Calculated properties

HSE06 on r²SCAN geometries gives a Zn atom (bonded to 4 O; 3.28 Å from the defect) at interstitial H (charge +1; as a hydroxyl; nearest metals Zn at 2.4 Å, Ga at 2.5 Å, Zn at 2.7 Å, Zn at 2.7 Å and Zn at 2.7 Å) in amorphous In-Ga-Zn oxide (In:Ga:Zn = 1:1:4) (remark: such values missed their lab check; a learned potential made the glass; includes a lasting rearrangement of the glass) a quadrupole coupling C_Q of ⁶⁷Zn of -19.2 MHz.

r2SCAN predicts that a Zn atom (bonded to 4 O; 2.89 Å from the defect) at interstitial H (charge -1; as a hydroxyl; nearest metals Ga at 2.4 Å, In at 2.8 Å, In at 2.8 Å, Ga at 2.9 Å and Zn at 2.9 Å) in low-density a-InGaZnO4 (ρ = 5.53 g/cm³) (remark: such values missed their lab check; a learned potential made the glass; it may ionize in a larger cell; metals trap two of the electrons, and in HSE06 such forms are almost never as stable as charge +1; includes a lasting rearrangement of the glass; the sign means little, as η is near 1) has a quadrupole coupling C_Q of ⁶⁷Zn of 18.6 MHz and a field-gradient asymmetry η of 0.93.

r²SCAN with semicore states predicts that a Zn atom (bonded to 4 O at 1.96 to 2.00 Å) in amorphous 1:1:2 indium-gallium-zinc oxide (pristine structure from quench run 3) (remark: such values missed their lab check; a learned potential made the glass) has a quadrupole coupling C_Q of ⁶⁷Zn of -16.6 MHz.

HSE06 on r²SCAN geometries gives a Zn atom (bonded to 4 O; 2.59 Å from the defect) at interstitial H (charge -1; as H on metal; nearest metals In at 1.8 Å, Zn at 2.3 Å, Zn at 2.6 Å, Zn at 2.7 Å and In at 3.2 Å) in In-Zn-O in the amorphous phase (In:Zn at. ratio 1:1) (remark: such values missed their lab check; a learned potential made the glass; usually not the lowest form at this charge) a quadrupole coupling C_Q of ⁶⁷Zn of -21.1 MHz.

r2SCAN gives a Zn atom (bonded to 4 O at 1.90 to 2.12 Å) in amorphous In-Zn oxide (In:Zn = 1:3) (defect-free, quenched sample 4) (remark: such values missed their lab check; a learned potential made the glass) a quadrupole coupling C_Q of ⁶⁷Zn of 24.1 MHz and a field-gradient asymmetry η of 0.82.

LAK on r²SCAN geometries gives a Zn atom (bonded to 5 O at 1.98 to 2.29 Å) in amorphous In-Ga-Zn oxide (In:Ga:Zn = 5:1:6) (defect-free, quenched sample 3) (remark: such values missed their lab check; a learned potential made the glass) a quadrupole coupling C_Q of ⁶⁷Zn of 20.9 MHz.

LAK on r²SCAN geometries gives a Zn atom (bonded to 4 O; 2.60 Å from the defect) at interstitial H (charge -1; as a hydroxyl; nearest metals Zn at 2.5 Å, Zn at 2.5 Å, Zn at 2.6 Å, Zn at 2.8 Å and Zn at 3.0 Å) in amorphous In-Ga-Zn oxide (In:Ga:Zn = 1:3:6) (remark: such values missed their lab check; a learned potential made the glass; it may ionize in a larger cell; metals trap two of the electrons, and in HSE06 such forms are almost never as stable as charge +1) a quadrupole coupling C_Q of ⁶⁷Zn of 32.4 MHz.

r2SCAN predicts that a Zn atom (bonded to 4 O; to 5 O without the defect; 1.96 Å from the defect) at an O vacancy holding one H (charge +1; as H on metal; the missing O was bonded to 1 In, 1 Ga and 2 Zn; nearest metals In at 1.9 Å, Zn at 2.0 Å, Zn at 2.1 Å, Ga at 2.2 Å and Ga at 3.6 Å) in amorphous In-Ga-Zn oxide (In:Ga:Zn = 2:1:1) (remark: such values missed their lab check; a learned potential made the glass) has a quadrupole coupling C_Q of ⁶⁷Zn of 27.4 MHz and a field-gradient asymmetry η of 0.66.